Simulation summary

| Compound | Space group | System | Method | Remark | Result |
|---|---|---|---|---|---|
| monoclinic hafnium oxide | - | Ti_Hf, charge -2, spin 1, about C1 symmetry, nucleus: O with 3 Hf at 2.09 to 2.21 Å and 1 Ti at 2.26 Å, 2.26 Å from the atom with the most spin | PBEsol on HSE06 geometries | - | isotropic ¹⁷O hyperfine coupling a 1.59 MHz; axial ¹⁷O hyperfine coupling b (A∥ = a + 2b) -1.50 MHz; quadrupole coupling eQVzz/h of ¹⁷O 0.48 MHz; net spin on the atom (in its Voronoi cell) 0.040 electrons |
| β-Ga2O3 | C2/m | Co on Ga's site, charge +1, spin 1/2, on the Ga site with 6 O at a mean 2.00 Å, about Cs symmetry, nucleus: O with 1 Co at 1.90 Å and 3 Ga at 1.90 to 2.13 Å, 1.9 Å from the atom with the most spin | PBEsol on HSE06 geometries | - | isotropic ¹⁷O hyperfine coupling a -1.13 MHz; axial ¹⁷O hyperfine coupling b (A∥ = a + 2b) 3.04 MHz; quadrupole coupling eQVzz/h of ¹⁷O -3.92 MHz; net spin on the atom (in its Voronoi cell) -0.002 electrons |
| alpha-quartz silica | - | P_Si-C_O complex, charge +1, spin 1, about C1 symmetry, nucleus: O with 1 P at 1.53 Å and 1 Si at 1.66 Å, 2.64 Å from the atom with the most spin | DD-PBE0 on HSE06 geometries | - | isotropic ¹⁷O hyperfine coupling a -8.54 MHz; axial ¹⁷O hyperfine coupling b (A∥ = a + 2b) -2.33 MHz; quadrupole coupling eQVzz/h of ¹⁷O -7.23 MHz; net spin on the atom (in its Voronoi cell) 0.032 electrons |
| anatase (titanium dioxide) | - | Mg_Ti, charge -1, spin 1/2, about C2v symmetry, nucleus: O with 3 Ti at 1.93 to 1.99 Å, 2.71 Å from the atom with the most spin, mean of 4 alike | hybrid DFT (HSE06) | this charge is never the stable one | isotropic ¹⁷O hyperfine coupling a -9.14 MHz; axial ¹⁷O hyperfine coupling b (A∥ = a + 2b) -6.38 MHz; quadrupole coupling eQVzz/h of ¹⁷O -1.20 MHz; field-gradient asymmetry η 0.72; net spin on the atom (in its Voronoi cell) 0.036 electrons; net s spin on the atom (in its PAW sphere) 0.001 electrons |
| monoclinic IGZO | No. 10 | V_Ga-Hf_In complex, Ga and Zn ordered in rows, charge -1, spin 1/2, on the In site with 6 O at a mean 2.19 Å, about C1 symmetry, nucleus: O with 2 Ga at 1.89 to 1.91 Å and 1 Zn at 2.00 Å, 2.59 Å from the atom with the most spin | r²SCAN on HSE06 geometries | in a test radical the isotropic part was over 25% off the all-electron value | isotropic ¹⁷O hyperfine coupling a -7.22 MHz; axial ¹⁷O hyperfine coupling b (A∥ = a + 2b) -8.51 MHz |
| α-alumina | No. 167 | V_O-F_O complex, charge 0, spin 1/2, about C1 symmetry, nucleus: O with 4 Al at 1.85 to 2.02 Å, 3.05 Å from the atom with the most spin | PBEsol on HSE06 geometries | - | isotropic ¹⁷O hyperfine coupling a -41.9 MHz; axial ¹⁷O hyperfine coupling b (A∥ = a + 2b) -5.13 MHz; quadrupole coupling eQVzz/h of ¹⁷O 2.41 MHz; net spin on the atom (in its Voronoi cell) 0.040 electrons |
| magnesium oxide | - | V_Mg-N_O complex, charge -2, spin 1/2, about C4v symmetry, nucleus: O with 6 Mg at 2.09 to 2.18 Å, 2.96 Å from the atom with the most spin, mean of 4 alike | DD-PBE0 on HSE06 geometries | - | isotropic ¹⁷O hyperfine coupling a -5.33 MHz; axial ¹⁷O hyperfine coupling b (A∥ = a + 2b) -2.52 MHz; quadrupole coupling eQVzz/h of ¹⁷O -0.12 MHz; net spin on the atom (in its Voronoi cell) 0.013 electrons |
| zinc oxide | - | Cr_Zn, charge +2, spin 1, about C3v symmetry, nucleus: O with 4 Zn at 1.94 to 1.99 Å, 3.79 Å from the atom with the most spin, mean of 6 alike | PBEsol on HSE06 geometries | - | isotropic ¹⁷O hyperfine coupling a -1.02 MHz; axial ¹⁷O hyperfine coupling b (A∥ = a + 2b) -0.22 MHz; quadrupole coupling eQVzz/h of ¹⁷O 0.31 MHz; net spin on the atom (in its Voronoi cell) 0.002 electrons |
| argutite (germanium dioxide) | - | V_Ge, charge -3, spin 1/2, about C1 symmetry, nucleus: O with 2 Ge at 1.77 to 1.78 Å, 2.79 Å from the atom with the most spin | r²SCAN on HSE06 geometries | in a test radical the isotropic part was over 25% off the all-electron value | isotropic ¹⁷O hyperfine coupling a -11.5 MHz; axial ¹⁷O hyperfine coupling b (A∥ = a + 2b) -6.69 MHz |
| baddeleyite (zirconia) | - | Ti_Zr, charge -2, spin 1, about C1 symmetry, nucleus: O with 3 Zr at 2.11 to 2.19 Å and 1 Ti at 2.31 Å, 2.31 Å from the atom with the most spin | DD-PBE0 on HSE06 geometries | - | isotropic ¹⁷O hyperfine coupling a 1.60 MHz; axial ¹⁷O hyperfine coupling b (A∥ = a + 2b) 0.51 MHz; quadrupole coupling eQVzz/h of ¹⁷O -0.71 MHz; net spin on the atom (in its Voronoi cell) 0.027 electrons |
| cubic Y2O3 | Ia-3 | interstitial O, charge +1, spin 1/2, about C1 symmetry, nucleus: O with 4 Y at 2.26 to 2.35 Å, 2.85 Å from the atom with the most spin | hybrid DFT (HSE06) | - | isotropic ¹⁷O hyperfine coupling a -4.37 MHz; axial ¹⁷O hyperfine coupling b (A∥ = a + 2b) -4.98 MHz; quadrupole coupling eQVzz/h of ¹⁷O 0.51 MHz; field-gradient asymmetry η 0.16; net spin on the atom (in its Voronoi cell) 0.027 electrons; net s spin on the atom (in its PAW sphere) 0.001 electrons |
| 4H-silicon carbide | - | O_C-O_C complex, 4H polytype, charge +1, spin 1/2, on the hexagonal site of C and the hexagonal site of C, about C1 symmetry, nucleus: O with 3 Si at 1.81 to 1.87 Å, part of the defect, 3.91 Å from the atom with the most spin | hybrid DFT (HSE06) | this charge is never the stable one | isotropic ¹⁷O hyperfine coupling a -0.51 MHz; axial ¹⁷O hyperfine coupling b (A∥ = a + 2b) -0.61 MHz; quadrupole coupling eQVzz/h of ¹⁷O 6.69 MHz; field-gradient asymmetry η 0.05; net spin on the atom (in its Voronoi cell) 0.005 electrons; net p spin on the atom (in its PAW sphere) 0.003 electrons |
| bixbyite In2O3 | Ia-3 | Cr on In's site, charge 0, spin 3/2, on the In site with 6 O at a mean 2.18 Å, about S6 symmetry, nucleus: O with 4 In at 2.13 to 2.22 Å, 4.09 Å from the atom with the most spin, mean of 6 alike | PBEsol on HSE06 geometries | - | isotropic ¹⁷O hyperfine coupling a -3.74 MHz; axial ¹⁷O hyperfine coupling b (A∥ = a + 2b) -0.19 MHz; quadrupole coupling eQVzz/h of ¹⁷O 1.29 MHz; net spin on the atom (in its Voronoi cell) 0.007 electrons |
| hafnon (hafnium silicate) | - | H_i-N_O complex, charge +1, spin 1/2, about C1 symmetry, nucleus: O with 1 Si at 1.61 Å and 2 Hf at 2.18 to 2.26 Å, 2.54 Å from the atom with the most spin | PBEsol on HSE06 geometries | this charge is never the stable one | isotropic ¹⁷O hyperfine coupling a -4.91 MHz; axial ¹⁷O hyperfine coupling b (A∥ = a + 2b) -8.71 MHz; quadrupole coupling eQVzz/h of ¹⁷O 3.21 MHz; net spin on the atom (in its Voronoi cell) 0.052 electrons |
| Si2N2O | Cmc21 | F on O's site next to a vacancy of N, charge +1, spin 1/2, about C1 symmetry, nucleus: O with 2 Si at 1.60 to 1.64 Å, 3.82 Å from the atom with the most spin | PBEsol on HSE06 geometries | this charge is never the stable one | isotropic ¹⁷O hyperfine coupling a -49.2 MHz; axial ¹⁷O hyperfine coupling b (A∥ = a + 2b) -5.48 MHz; quadrupole coupling eQVzz/h of ¹⁷O -4.82 MHz; net spin on the atom (in its Voronoi cell) 0.040 electrons |
| tetragonal SrTiO3 | I4/mcm | vacancy of Ti, charge -1, spin 1/2, about C1 symmetry, nucleus: O with 1 O at 1.32 Å, 1 Ti at 2.39 Å and 4 Sr at 2.74 to 2.84 Å, 1.32 Å from the atom with the most spin | DD-PBE0 on HSE06 geometries | this charge is never the stable one; the state is in doubt; some of the distortion may be the host's own | isotropic ¹⁷O hyperfine coupling a -33.7 MHz; axial ¹⁷O hyperfine coupling b (A∥ = a + 2b) -74.8 MHz; net spin on the atom (in its Voronoi cell) 0.428 electrons |